compound; space group; case; theory; ΔEf [eV/atom]
AuBa2Sb; Fm-3m; -; r²SCAN+rVV10; -1.10
Cu4I2O; P-1; -; r²SCAN+rVV10; -0.27
NbPd8V3; Pmmm; -; r2SCAN meta-GGA; -0.34
GeN2SSi; P-1; -; r²SCAN+rVV10; -0.74
OSe2Ti2; I4/mmm; -; r²SCAN+rVV10; -1.93
Au2RuTe3; Pm; -; r²SCAN+rVV10; -0.18
Pb2FeRuO6; C2/m; -; r2SCAN meta-GGA; -1.30
B6Mn22Ru; Cm; -; r2SCAN meta-GGA; -0.16
Bi2Sb2Se3; R-3m; -; r²SCAN+D4; -0.30
F2MnNaO; Cmcm; -; r²SCAN+U; -2.58
Pt3Sn2Zn5; P63/mmc; -; r2SCAN meta-GGA; -0.30
IrLi2Se5Te; P-1; -; r2SCAN meta-GGA; -0.58
NbOScSe3; P42/mmc; -; r²SCAN+rVV10; -1.63
FeO4ScZn; P4122; -; r²SCAN+U; -2.48
Cs2O3Ti; Cmcm; -; r²SCAN+U; -2.60
O4STi; Pnma; -; r²SCAN+U+rVV10; -2.23
Re2TcO7; I-4m2; -; r2SCAN meta-GGA; -1.54
Al2BaO6Te; P-1; -; r2SCAN meta-GGA; -2.65
O4SiTl4; P213; -; r2SCAN meta-GGA; -1.51
Ga3Si4Sr2; P21/m; -; r2SCAN meta-GGA; -0.35
AsCs5I3K; P21/c; -; r²SCAN+rVV10; -1.23
CuGaO6Sc2; Ibca; -; r²SCAN+U; -2.63
NbO6SrV; Pna21; -; r2SCAN meta-GGA; -2.94
As3CoMo2; C2/m; -; r²SCAN+rVV10; -0.16
MgSc2NbO5N; P1; -; r2SCAN meta-GGA; -3.06
Rh4(CO2)(CO3)4; P4/nmm; no spin; r²SCAN+rVV10; -1.09
MoNbS5Zr; Cmcm; -; r²SCAN+rVV10; -1.36
AuHfInO5; C2/m; -; r2SCAN meta-GGA; -1.92
Hf2TiO5; P-1; -; r²SCAN+U; -3.48
Ti4Mn4Al; Pmma; -; GGA-PBEsol; -0.26
Bi4NiScZn3; Pm; -; r²SCAN+rVV10; -0.21
CoSnO3; P63mc; -; r²SCAN+U; -1.51